HISS gives a single oxygen vacancy near the interface between (100)-oriented orthorhombic HfO2 and the amorphous SiO2 beneath it (interface 1, 0.7 Å deep in orthorhombic HfO2, Hf coordination 2) (remark: one site in one model; a lower state of another sort isn't counted; the same calculation in HSE06 missed its lab check) an E(+2/+1) − Ev, orthorhombic HfO2 of 5.06 eV.